Relaxed structures from a DFT study of the reaction N-H* + N-Ti(NMe2)3* → (N)2Ti(NMe2)2* + HNMe2 (later ligand exchange; following N-H* + Ti(NMe2)4 → N-Ti(NMe2)3* + HNMe2; the grafted Ti is bonded to one NH of the surface) on β-Si3N4(0001) with 6.0 NH2 and 6.0 NH per nm²

They can include metastable forms, forms that only their symmetry keeps from distorting, and reference structures, such as a clean host or a free molecule. Many lattices were held, and may come from another functional. Learned potentials proposed many of the starting structures, and made any amorphous part.

A slab (6 C, 62 H, 72 N, 45 Si and 1 Ti atoms), relaxed in r2SCAN+rVV10 with the first 60 atoms held:
186
Lattice="13.1581 0 0 -6.5791 11.3953 0 0 0 25" pbc="T T F"
H 10.907 0.976 6
H 6.859 1.361 6
H 1.971 1.461 6
H 4.328 4.775 6
H 0.28 5.159 6
H 8.55 5.26 6
H -2.251 8.573 6
H 6.859 8.958 6
H 1.971 9.058 6
H 4.546 1.866 6.36
H -0.657 2.727 6.36
H 9.269 3.005 6.359
H -2.033 5.664 6.36
H 5.922 6.525 6.36
H 2.689 6.803 6.359
H 4.546 9.463 6.36
H -0.657 10.323 6.36
H -3.89 10.602 6.359
N 8.772 0 7.197
Si 10.487 0.212 7.197
Si 7.731 1.379 7.197
Si 1.52 2.207 7.197
N -0.203 2.392 7.197
N 4.609 2.426 7.197
N 8.752 2.779 7.197
N 2.193 3.798 7.197
Si 3.908 4.011 7.197
Si 1.152 5.177 7.197
Si 8.099 6.006 7.197
N -1.97 6.225 7.197
N 6.376 6.191 7.197
N 2.173 6.577 7.197
N -4.386 7.597 7.197
Si -2.672 7.809 7.197
Si 7.731 8.975 7.197
Si 1.52 9.804 7.197
N -0.203 9.989 7.197
N 4.609 10.023 7.197
N -4.406 10.375 7.197
N 4.386 0 8.649
N 10.985 1.02 8.649
N 1.97 1.372 8.649
N 6.783 1.406 8.649
Si 5.059 1.591 8.649
Si -1.152 2.42 8.649
Si 9.251 3.586 8.649
N -2.193 3.799 8.649
N 4.406 4.818 8.649
N 0.203 5.205 8.649
N 8.549 5.171 8.649
Si -1.52 5.389 8.649
Si 5.427 6.218 8.649
Si 2.672 7.384 8.649
N 4.386 7.597 8.649
N -2.173 8.617 8.649
N 1.97 8.969 8.649
N 6.782 9.003 8.649
Si 5.059 9.188 8.649
Si -1.152 10.017 8.649
Si -3.908 11.183 8.649
Si 10.488 0.202 10.097
Si 7.736 1.391 10.1
Si 1.506 2.207 10.104
N -0.219 2.395 10.097
N 4.613 2.413 10.091
N 8.761 2.791 10.094
N 2.19 3.798 10.131
Si 3.91 3.999 10.1
Si 1.159 5.19 10.103
Si 8.084 6.005 10.1
N -1.96 6.212 10.093
N 6.359 6.185 10.095
N 2.181 6.592 10.099
N -4.384 7.593 10.125
Si -2.665 7.796 10.101
Si 7.744 8.984 10.096
Si 1.504 9.801 10.107
N -0.221 9.986 10.098
N 4.617 10.014 10.086
N -4.399 10.39 10.095
N 2.19 11.394 10.138
N 10.976 1.025 11.541
N 6.788 1.42 11.547
N 6.799 8.999 11.542
Si 5.083 9.178 11.534
N 1.942 1.376 11.561
Si 5.066 1.586 11.553
Si -1.162 2.415 11.558
Si 9.251 3.6 11.554
N 4.397 4.805 11.555
N 0.214 5.22 11.558
N 8.534 5.172 11.552
Si -1.504 5.391 11.556
Si 5.413 6.201 11.557
Si 2.665 7.4 11.566
N -2.175 8.598 11.556
N 1.954 8.972 11.563
Si -1.166 10 11.561
Si -3.918 11.198 11.561
N -2.191 3.804 11.651
N 4.386 7.595 11.65
N -2.197 11.392 11.652
N 4.532 2.455 12.922
N 8.754 2.72 12.931
N 6.421 6.202 12.939
N -2.017 6.255 12.937
N 4.594 10.076 12.89
N -4.419 10.319 12.939
Si 10.493 0.248 13
Si 7.699 1.377 13.017
Si 1.518 2.205 13.029
N -0.185 2.382 12.961
Si 3.874 4.027 13.014
Si 1.131 5.175 13.028
Si 8.117 6.001 13.013
N 2.154 6.548 12.961
Si -2.687 7.824 13.021
Si 7.716 8.952 13.011
Si 1.527 9.781 13.04
N -0.166 9.984 12.95
N 2.169 3.802 13.184
N 8.768 7.591 13.177
N 2.178 11.394 13.18
H 4.124 1.818 13.608
H 9.476 2.684 13.649
H -2.43 5.621 13.621
H 6.086 6.889 13.617
H 4.296 9.445 13.63
H -3.667 10.277 13.629
H -0.498 10.668 13.634
H -0.532 3.037 13.662
H 2.901 6.507 13.656
N 6.679 1.321 14.389
N 2.098 1.377 14.431
N 4.325 4.925 14.422
N 0.119 5.099 14.434
N 8.685 5.168 14.423
N -2.255 8.72 14.433
N 6.71 8.855 14.411
H 6.002 2.064 14.493
H 5.31 5.128 14.538
H 1.774 0.43 14.575
N 10.65 0.839 14.595
H 8.333 4.231 14.575
H -0.507 5.885 14.567
H -1.275 8.927 14.574
N 2.125 9.269 14.561
H 6.064 9.605 14.612
H 2.046 8.316 14.895
H 11.524 1.163 14.993
H 7.151 1.075 15.259
H 2.059 1.916 15.286
H 3.918 4.582 15.282
H 0.642 4.913 15.282
H 8.621 5.722 15.268
H -2.696 8.405 15.288
H 7.199 8.573 15.251
Ti 2.891 10.855 15.451
H -2.008 3.783 15.839
H 6 11.302 16.252
H 0.111 10.063 16.443
N 4.259 10.196 16.626
N 8.168 0.127 16.701
H -0.011 3.011 16.775
N -2.03 3.542 16.826
C 5.581 10.623 16.999
H 9.199 4.299 17.089
H 6.271 9.769 17.101
C 0.379 10.862 17.138
H 6.11 0.17 17.185
H 9.504 1.666 17.232
H 2.694 8.954 17.303
C -0.692 3.617 17.379
H -0.288 4.646 17.438
C 10.196 4.409 17.521
H -2.684 5.48 17.493
H 4.313 8.279 17.523
C 8.57 1.209 17.577
H 7.802 2.002 17.606
C 3.73 9.214 17.552
H 5.577 11.145 17.971
H 0.494 10.426 18.145
H -0.695 3.209 18.395
H 8.713 0.859 18.613
H 10.137 4.111 18.573
H 3.737 9.585 18.59

A slab (4 C, 55 H, 71 N, 45 Si and 1 Ti atoms), relaxed in r2SCAN+rVV10 with the first 60 atoms held:
176
Lattice="13.1581 0 0 -6.5791 11.3953 0 0 0 25" pbc="T T F"
H 10.907 0.976 6
H 6.859 1.361 6
H 1.971 1.461 6
H 4.328 4.775 6
H 0.28 5.159 6
H 8.55 5.26 6
H -2.251 8.573 6
H 6.859 8.958 6
H 1.971 9.058 6
H 4.546 1.866 6.36
H -0.657 2.727 6.36
H 9.269 3.005 6.359
H -2.033 5.664 6.36
H 5.922 6.525 6.36
H 2.689 6.803 6.359
H 4.546 9.463 6.36
H -0.657 10.323 6.36
H -3.89 10.602 6.359
N 8.772 0 7.197
Si 10.487 0.212 7.197
Si 7.731 1.379 7.197
Si 1.52 2.207 7.197
N -0.203 2.392 7.197
N 4.609 2.426 7.197
N 8.752 2.779 7.197
N 2.193 3.798 7.197
Si 3.908 4.011 7.197
Si 1.152 5.177 7.197
Si 8.099 6.006 7.197
N -1.97 6.225 7.197
N 6.376 6.191 7.197
N 2.173 6.577 7.197
N -4.386 7.597 7.197
Si -2.672 7.809 7.197
Si 7.731 8.975 7.197
Si 1.52 9.804 7.197
N -0.203 9.989 7.197
N 4.609 10.023 7.197
N -4.406 10.375 7.197
N 4.386 0 8.649
N 10.985 1.02 8.649
N 1.97 1.372 8.649
N 6.783 1.406 8.649
Si 5.059 1.591 8.649
Si -1.152 2.42 8.649
Si 9.251 3.586 8.649
N -2.193 3.799 8.649
N 4.406 4.818 8.649
N 0.203 5.205 8.649
N 8.549 5.171 8.649
Si -1.52 5.389 8.649
Si 5.427 6.218 8.649
Si 2.672 7.384 8.649
N 4.386 7.597 8.649
N -2.173 8.617 8.649
N 1.97 8.969 8.649
N 6.782 9.003 8.649
Si 5.059 9.188 8.649
Si -1.152 10.017 8.649
Si -3.908 11.183 8.649
N 8.769 -0.001 10.14
Si 10.488 0.201 10.095
Si 7.737 1.392 10.1
Si 1.506 2.209 10.102
N -0.219 2.395 10.097
N 4.616 2.414 10.092
N 8.761 2.792 10.096
N 2.191 3.799 10.129
Si 3.91 3.999 10.1
Si 1.157 5.191 10.105
Si 8.084 6.004 10.102
N -1.961 6.211 10.094
N 6.359 6.184 10.095
N 2.177 6.594 10.099
N -4.384 7.592 10.126
Si -2.665 7.795 10.101
Si 7.745 8.983 10.096
Si 1.503 9.802 10.108
N -0.221 9.986 10.096
N 4.616 10.013 10.085
N -4.399 10.39 10.094
N 10.978 1.02 11.541
N 6.8 8.998 11.542
Si 5.084 9.168 11.525
N 4.382 0 11.647
N 1.944 1.38 11.559
N 6.792 1.422 11.55
Si 5.069 1.589 11.555
Si -1.161 2.415 11.559
Si 9.249 3.602 11.557
N 4.398 4.803 11.555
N 0.214 5.218 11.559
N 8.529 5.172 11.557
Si -1.504 5.39 11.558
Si 5.411 6.2 11.555
Si 2.66 7.403 11.566
N 4.383 7.591 11.644
N -2.177 8.599 11.555
N 1.953 8.978 11.567
Si -1.17 10.002 11.556
Si -3.918 11.202 11.557
N -2.192 3.803 11.652
N 4.537 2.457 12.925
N 8.756 2.718 12.937
N 6.416 6.209 12.938
N -2.02 6.256 12.937
N -0.17 9.996 12.94
N 4.591 10.059 12.88
N -4.416 10.325 12.935
Si 10.503 0.232 12.995
Si 7.703 1.373 13.021
Si 1.519 2.207 13.027
N -0.184 2.376 12.959
Si 3.874 4.029 13.015
Si 1.13 5.175 13.032
Si 8.112 6.005 13.02
N 2.146 6.552 12.958
Si -2.688 7.826 13.021
Si 7.717 8.961 13.012
Si 1.518 9.785 13.045
N 8.77 0.001 13.194
N 2.17 3.803 13.181
N 8.764 7.595 13.182
H 4.121 1.821 13.607
H -2.419 5.619 13.628
H 6.074 6.888 13.619
H 4.331 9.43 13.635
H -3.664 10.283 13.624
H -0.506 10.672 13.629
H 9.478 2.709 13.655
H -0.544 3.006 13.676
H 2.879 6.534 13.668
N 6.674 1.299 14.388
N 2.104 1.383 14.429
N 4.321 4.93 14.423
N 0.128 5.094 14.437
N 8.666 5.169 14.43
N -2.256 8.727 14.43
N 6.723 8.886 14.424
H 5.994 2.037 14.501
H 5.305 5.128 14.546
H 1.783 0.436 14.577
N 10.733 0.777 14.601
H 8.315 4.232 14.583
H -0.515 5.859 14.59
H -1.277 8.936 14.576
N 2.071 9.282 14.578
H 6.101 9.65 14.653
H 11.685 0.918 14.931
H 1.864 8.373 14.974
H 7.216 8.568 15.249
H 7.138 1.035 15.256
H 2.055 1.927 15.281
H 3.904 4.593 15.281
H 0.629 4.862 15.286
H 8.625 5.716 15.281
H -2.702 8.416 15.282
Ti 2.911 10.855 15.442
H 3.936 7.856 15.752
H 9.337 2.292 16.478
C 4.294 8.369 16.646
N 4.044 9.787 16.567
N 8.417 0.426 16.713
H 5.37 8.153 16.738
C 8.635 1.789 17.148
H 7.692 2.363 17.153
H 0.762 10.088 17.197
H 6.48 0.204 17.535
H 3.803 7.923 17.529
H 11.047 0.183 17.592
C 0.892 11.115 17.551
H 5.756 10.366 17.665
C 4.661 10.503 17.664
H 9.041 1.83 18.173
H 4.288 10.16 18.643
H 1.224 11.078 18.601

A slab (4 C, 55 H, 71 N, 45 Si and 1 Ti atoms), relaxed in r2SCAN+rVV10 with the first 60 atoms held:
176
Lattice="13.1581 0 0 -6.5791 11.3953 0 0 0 25" pbc="T T F"
H 10.907 0.976 6
H 6.859 1.361 6
H 1.971 1.461 6
H 4.328 4.775 6
H 0.28 5.159 6
H 8.55 5.26 6
H -2.251 8.573 6
H 6.859 8.958 6
H 1.971 9.058 6
H 4.546 1.866 6.36
H -0.657 2.727 6.36
H 9.269 3.005 6.359
H -2.033 5.664 6.36
H 5.922 6.525 6.36
H 2.689 6.803 6.359
H 4.546 9.463 6.36
H -0.657 10.323 6.36
H -3.89 10.602 6.359
N 8.772 0 7.197
Si 10.487 0.212 7.197
Si 7.731 1.379 7.197
Si 1.52 2.207 7.197
N -0.203 2.392 7.197
N 4.609 2.426 7.197
N 8.752 2.779 7.197
N 2.193 3.798 7.197
Si 3.908 4.011 7.197
Si 1.152 5.177 7.197
Si 8.099 6.006 7.197
N -1.97 6.225 7.197
N 6.376 6.191 7.197
N 2.173 6.577 7.197
N -4.386 7.597 7.197
Si -2.672 7.809 7.197
Si 7.731 8.975 7.197
Si 1.52 9.804 7.197
N -0.203 9.989 7.197
N 4.609 10.023 7.197
N -4.406 10.375 7.197
N 4.386 0 8.649
N 10.985 1.02 8.649
N 1.97 1.372 8.649
N 6.783 1.406 8.649
Si 5.059 1.591 8.649
Si -1.152 2.42 8.649
Si 9.251 3.586 8.649
N -2.193 3.799 8.649
N 4.406 4.818 8.649
N 0.203 5.205 8.649
N 8.549 5.171 8.649
Si -1.52 5.389 8.649
Si 5.427 6.218 8.649
Si 2.672 7.384 8.649
N 4.386 7.597 8.649
N -2.173 8.617 8.649
N 1.97 8.969 8.649
N 6.782 9.003 8.649
Si 5.059 9.188 8.649
Si -1.152 10.017 8.649
Si -3.908 11.183 8.649
N 8.774 0.003 10.14
Si 10.496 0.2 10.101
Si 7.737 1.393 10.108
Si 1.507 2.211 10.1
N -0.218 2.391 10.092
N 4.622 2.414 10.099
N 8.759 2.795 10.096
N 2.195 3.8 10.129
Si 3.916 3.999 10.105
Si 1.16 5.188 10.103
Si 8.084 6.008 10.1
N -1.96 6.211 10.094
N 6.36 6.189 10.094
N 2.185 6.589 10.097
N 8.767 7.598 10.125
Si -2.671 7.793 10.096
Si 7.737 8.99 10.102
Si 1.51 9.808 10.096
N -0.216 9.989 10.085
N 4.618 10.009 10.096
N -4.403 10.394 10.096
N -2.186 8.604 11.542
N 1.972 8.974 11.543
Si -1.182 10.007 11.524
N 4.381 0.007 11.644
N 10.994 1.002 11.553
N 1.959 1.386 11.556
N 6.799 1.417 11.566
Si 5.081 1.592 11.566
Si -1.159 2.411 11.556
Si 9.247 3.61 11.555
N -2.19 3.801 11.646
N 4.412 4.803 11.559
N 0.223 5.223 11.559
N 8.537 5.184 11.554
Si -1.498 5.388 11.556
Si 5.42 6.204 11.558
Si 2.673 7.396 11.559
N 6.795 9.02 11.558
Si 5.075 9.181 11.557
Si -3.916 11.206 11.556
N 4.39 7.594 11.651
N -0.142 2.438 12.928
N 8.743 2.747 12.939
N 6.428 6.218 12.936
N -2.009 6.258 12.933
N -0.166 9.989 12.88
N 4.554 10.047 12.937
N -4.409 10.331 12.939
Si 10.494 0.236 13.023
Si 7.716 1.39 13.043
Si 1.551 2.227 13.016
N 4.6 2.462 12.958
Si 3.916 4.032 13.032
Si 1.152 5.18 13.027
Si 8.122 6.012 13.02
N 2.151 6.568 12.959
Si -2.676 7.828 13.012
Si 7.725 8.964 13.02
Si 1.525 9.78 12.997
N 8.772 0.001 13.195
N 2.208 3.817 13.182
N -4.382 7.604 13.182
H 9.494 2.703 13.63
H -0.486 3.116 13.61
H -2.42 5.628 13.624
H 6.077 6.881 13.628
H -3.649 10.289 13.62
H -0.582 10.529 13.634
H 4.214 1.837 13.665
H 2.877 6.566 13.676
H 4.188 9.426 13.657
N 10.944 1.159 14.394
N 2.109 1.39 14.424
N 4.348 4.94 14.437
N 0.147 5.09 14.431
N 8.685 5.186 14.43
N -2.241 8.72 14.425
N 6.723 8.901 14.43
H 11.923 1.381 14.506
H 1.782 0.441 14.551
N 7.001 1.171 14.575
H 8.372 4.236 14.578
H 5.333 5.111 14.589
H -0.514 5.842 14.574
N 1.873 9.312 14.607
H 6.087 9.673 14.582
H -1.268 8.883 14.65
H 1.524 8.415 14.935
H 6.316 1.806 14.966
H 10.485 0.89 15.262
H 2.031 1.923 15.281
H 3.899 4.618 15.285
H 0.643 4.869 15.284
H 8.637 5.73 15.281
H -2.759 8.45 15.251
H 7.22 8.666 15.28
Ti 1.346 11.047 15.445
H 4.82 0.277 15.676
H 3.843 9.74 16.521
N -0.167 10.619 16.553
C -1.519 11.122 16.588
N 9.288 0.092 16.729
H -2.252 10.305 16.677
H 8.335 1.9 17.202
C 3.765 10.607 17.18
H 4.741 11.123 17.187
H 4.903 0.393 17.454
C 9.149 1.266 17.565
H 10.07 1.873 17.562
H -0.551 8.843 17.637
H 1.136 9.381 17.654
C 0.1 9.734 17.668
H 3.585 10.25 18.208
H 8.935 0.997 18.612
H -0.073 10.232 18.637

A slab (4 C, 55 H, 71 N, 45 Si and 1 Ti atoms), relaxed in r2SCAN+rVV10 with the first 60 atoms held:
176
Lattice="13.1581 0 0 -6.5791 11.3953 0 0 0 25" pbc="T T F"
H 10.907 0.976 6
H 6.859 1.361 6
H 1.971 1.461 6
H 4.328 4.775 6
H 0.28 5.159 6
H 8.55 5.26 6
H -2.251 8.573 6
H 6.859 8.958 6
H 1.971 9.058 6
H 4.546 1.866 6.36
H -0.657 2.727 6.36
H 9.269 3.005 6.359
H -2.033 5.664 6.36
H 5.922 6.525 6.36
H 2.689 6.803 6.359
H 4.546 9.463 6.36
H -0.657 10.323 6.36
H -3.89 10.602 6.359
N 8.772 0 7.197
Si 10.487 0.212 7.197
Si 7.731 1.379 7.197
Si 1.52 2.207 7.197
N -0.203 2.392 7.197
N 4.609 2.426 7.197
N 8.752 2.779 7.197
N 2.193 3.798 7.197
Si 3.908 4.011 7.197
Si 1.152 5.177 7.197
Si 8.099 6.006 7.197
N -1.97 6.225 7.197
N 6.376 6.191 7.197
N 2.173 6.577 7.197
N -4.386 7.597 7.197
Si -2.672 7.809 7.197
Si 7.731 8.975 7.197
Si 1.52 9.804 7.197
N -0.203 9.989 7.197
N 4.609 10.023 7.197
N -4.406 10.375 7.197
N 4.386 0 8.649
N 10.985 1.02 8.649
N 1.97 1.372 8.649
N 6.783 1.406 8.649
Si 5.059 1.591 8.649
Si -1.152 2.42 8.649
Si 9.251 3.586 8.649
N -2.193 3.799 8.649
N 4.406 4.818 8.649
N 0.203 5.205 8.649
N 8.549 5.171 8.649
Si -1.52 5.389 8.649
Si 5.427 6.218 8.649
Si 2.672 7.384 8.649
N 4.386 7.597 8.649
N -2.173 8.617 8.649
N 1.97 8.969 8.649
N 6.782 9.003 8.649
Si 5.059 9.188 8.649
Si -1.152 10.017 8.649
Si -3.908 11.183 8.649
N 8.775 0.004 10.114
Si 10.495 0.199 10.095
Si 7.742 1.391 10.097
Si 1.509 2.204 10.101
N -0.212 2.398 10.085
N 4.615 2.404 10.095
N 8.753 2.801 10.095
N 2.194 3.794 10.133
Si 3.915 3.993 10.099
Si 1.159 5.186 10.1
Si 8.085 6.009 10.104
N -1.966 6.216 10.092
N 6.359 6.196 10.098
N 2.187 6.583 10.09
N -4.389 7.602 10.145
Si -2.665 7.803 10.106
Si 7.73 8.99 10.104
Si 1.512 9.809 10.091
N -0.215 9.976 10.099
N 4.616 10.007 10.108
N -4.394 10.384 10.096
N 10.993 1.021 11.528
N 6.799 1.406 11.547
Si 5.084 1.566 11.548
Si -1.163 2.421 11.537
N 0.208 5.218 11.549
N 1.985 8.976 11.519
N 1.963 1.361 11.55
Si 9.239 3.606 11.56
N 10.959 3.806 11.641
N 4.412 4.793 11.551
N 8.527 5.186 11.563
Si -1.511 5.391 11.553
Si 5.407 6.205 11.554
Si 2.668 7.396 11.551
N -2.167 8.593 11.572
N 6.778 9.022 11.56
Si 5.047 9.213 11.608
Si -1.124 9.979 11.584
Si -3.89 11.187 11.555
N 4.386 7.599 11.681
N -2.168 11.367 11.665
N 4.56 2.428 12.918
N -0.14 2.453 12.904
N 8.743 2.736 12.94
N -2.041 6.247 12.939
N 6.413 6.203 12.937
N 2.172 6.496 12.913
N -4.394 10.314 12.942
Si 10.504 0.248 13.001
Si 7.735 1.356 13.006
Si 1.545 2.202 13.006
Si 3.898 3.997 13.003
Si 1.144 5.146 13.005
Si 8.105 6.001 13.033
Si -2.698 7.821 13.031
Si 7.714 8.97 12.997
Si 1.63 9.79 13.008
N -0.091 9.955 12.97
N 4.564 10.055 13.018
N 8.799 0.011 13.134
N 2.195 3.788 13.173
N 8.74 7.604 13.223
H 4.157 1.801 13.615
H 9.522 2.639 13.6
H -0.458 3.162 13.569
H -2.455 5.603 13.614
H 2.893 6.499 13.632
H -3.62 10.231 13.605
H -0.409 10.662 13.639
H 5.944 6.667 13.708
N 10.934 1.263 14.335
H 11.908 1.545 14.324
N 2.317 8.931 14.345
N 6.73 1.262 14.411
N 2.092 1.372 14.419
N 4.365 4.829 14.429
N 0.138 5.079 14.41
N 8.67 5.168 14.429
N -2.254 8.731 14.43
N 6.661 9.145 14.435
H 1.849 0.399 14.53
H 6.055 2.005 14.538
H 8.423 4.195 14.545
H -0.534 5.823 14.537
H -1.274 8.957 14.541
H 6.522 10.152 14.537
H 5.351 4.926 14.618
H 1.778 8.119 14.634
Ti 4.195 9.082 14.757
H 10.734 0.787 15.207
H 7.24 1.081 15.266
H 2.001 1.888 15.284
H 3.859 4.556 15.261
H 0.622 4.864 15.272
H 8.678 5.678 15.301
H -2.663 8.41 15.297
H 7.182 8.834 15.253
H 6.654 6.854 15.563
N 4.68 7.545 15.85
H 2.052 10.885 15.968
N 4.053 10.344 16.222
C 5.86 6.864 16.31
H 5.65 5.813 16.567
H 2.735 7.945 16.591
H 3.227 6.247 16.691
C 2.83 10.933 16.729
C 3.588 7.286 16.775
H 6.018 9.932 16.872
H 9.559 0.592 17.021
H 6.266 7.327 17.23
C 5.104 10.423 17.214
H 11.936 0.077 17.444
H 2.473 10.405 17.63
H 3.901 7.444 17.82
H 4.808 9.947 18.164

A slab (4 C, 55 H, 71 N, 45 Si and 1 Ti atoms), relaxed in r2SCAN+rVV10 with the first 60 atoms held:
176
Lattice="13.1581 0 0 -6.5791 11.3953 0 0 0 25" pbc="T T F"
H 10.907 0.976 6
H 6.859 1.361 6
H 1.971 1.461 6
H 4.328 4.775 6
H 0.28 5.159 6
H 8.55 5.26 6
H -2.251 8.573 6
H 6.859 8.958 6
H 1.971 9.058 6
H 4.546 1.866 6.36
H -0.657 2.727 6.36
H 9.268 3.005 6.359
H -2.033 5.664 6.36
H 5.922 6.525 6.36
H 2.69 6.803 6.359
H 4.546 9.463 6.36
H -0.657 10.323 6.36
H -3.89 10.602 6.359
N 8.772 0 7.197
Si 10.487 0.212 7.197
Si 7.731 1.378 7.197
Si 1.52 2.207 7.197
N -0.203 2.392 7.197
N 4.609 2.426 7.197
N 8.752 2.779 7.197
N 2.193 3.798 7.197
Si 3.908 4.011 7.197
Si 1.152 5.177 7.197
Si 8.099 6.006 7.197
N -1.97 6.225 7.197
N 6.376 6.19 7.197
N 2.173 6.577 7.197
N -4.386 7.597 7.197
Si -2.672 7.809 7.197
Si 7.731 8.975 7.197
Si 1.52 9.804 7.197
N -0.203 9.989 7.197
N 4.609 10.023 7.197
N -4.406 10.375 7.197
N 4.386 0 8.649
N 10.985 1.02 8.649
N 1.97 1.372 8.649
N 6.782 1.406 8.649
Si 5.059 1.591 8.649
Si -1.152 2.42 8.649
Si 9.251 3.586 8.649
N -2.193 3.798 8.649
N 4.406 4.818 8.649
N 0.203 5.205 8.649
N 8.549 5.171 8.649
Si -1.52 5.39 8.649
Si 5.427 6.218 8.649
Si 2.672 7.384 8.649
N 4.386 7.597 8.649
N -2.173 8.617 8.649
N 1.97 8.969 8.649
N 6.782 9.003 8.649
Si 5.059 9.188 8.649
Si -1.152 10.017 8.649
Si -3.908 11.183 8.649
N 8.769 -0.001 10.14
Si 10.488 0.202 10.097
Si 7.737 1.392 10.101
Si 1.505 2.209 10.103
N -0.22 2.395 10.098
N 4.617 2.414 10.093
N 8.761 2.792 10.096
N 2.19 3.799 10.129
Si 3.91 3.998 10.101
Si 1.157 5.19 10.105
Si 8.084 6.004 10.103
N -1.961 6.211 10.095
N 6.358 6.185 10.096
N 2.178 6.593 10.099
N -4.384 7.592 10.125
Si -2.665 7.795 10.101
Si 7.745 8.983 10.096
Si 1.503 9.802 10.107
N -0.221 9.987 10.096
N 4.617 10.013 10.085
N -4.4 10.39 10.094
N 10.979 1.019 11.545
N 6.8 8.999 11.543
Si 5.084 9.168 11.526
N 4.382 0.001 11.647
N 1.944 1.38 11.559
N 6.793 1.421 11.552
Si 5.07 1.589 11.556
Si -1.162 2.414 11.56
Si 9.249 3.601 11.558
N 4.398 4.803 11.555
N 0.213 5.218 11.559
N 8.529 5.172 11.558
Si -1.505 5.389 11.558
Si 5.411 6.199 11.556
Si 2.661 7.402 11.565
N 4.383 7.59 11.644
N -2.178 8.6 11.555
N 1.953 8.976 11.563
Si -1.171 10.002 11.555
Si -3.918 11.202 11.557
N -2.192 3.802 11.653
N 4.539 2.458 12.927
N 8.756 2.716 12.938
N 6.416 6.209 12.938
N -2.02 6.256 12.937
N -0.17 9.995 12.939
N 4.591 10.057 12.882
N -4.415 10.325 12.935
Si 10.503 0.229 12.999
Si 7.704 1.37 13.023
Si 1.519 2.206 13.027
N -0.184 2.375 12.961
Si 3.875 4.029 13.016
Si 1.13 5.174 13.031
Si 8.112 6.005 13.02
N 2.148 6.55 12.957
Si -2.688 7.826 13.021
Si 7.717 8.961 13.013
Si 1.517 9.782 13.041
N 2.17 3.803 13.181
N 8.765 7.596 13.182
N 2.191 11.392 13.196
H 4.122 1.821 13.609
H -2.419 5.62 13.628
H 6.074 6.889 13.619
H 4.324 9.425 13.632
H -3.663 10.283 13.624
H -0.506 10.67 13.629
H 9.477 2.709 13.658
H -0.544 3.006 13.677
H 2.883 6.528 13.664
N 6.678 1.294 14.392
N 2.106 1.384 14.43
N 4.321 4.931 14.424
N 0.128 5.094 14.437
N 8.666 5.172 14.431
N -2.254 8.727 14.429
N 6.726 8.887 14.425
H 5.996 2.03 14.509
H 1.782 0.438 14.579
N 10.728 0.767 14.61
H 8.314 4.235 14.586
H 5.305 5.126 14.55
H -0.513 5.861 14.59
H -1.275 8.932 14.575
N 2.071 9.266 14.568
H 6.095 9.646 14.649
H 11.678 0.916 14.941
H 1.865 8.353 14.955
H 7.134 1.016 15.258
H 2.056 1.929 15.281
H 3.899 4.596 15.281
H 0.627 4.86 15.285
H 8.621 5.722 15.279
H -2.701 8.418 15.283
H 7.22 8.578 15.252
Ti 2.915 10.829 15.442
H 3.937 7.826 15.701
N 4.053 9.743 16.548
H 9.302 2.246 16.554
C 4.289 8.321 16.607
N 8.408 0.361 16.728
H 5.362 8.093 16.706
C 8.589 1.719 17.192
H 7.638 2.279 17.181
H 0.832 9.972 17.195
H 6.456 0.041 17.484
H 3.785 7.866 17.478
C 0.892 11.008 17.54
H 11.052 0.114 17.619
H 5.774 10.308 17.642
C 4.678 10.435 17.657
H 8.963 1.744 18.23
H 4.318 10.059 18.629
H 1.19 11.001 18.601
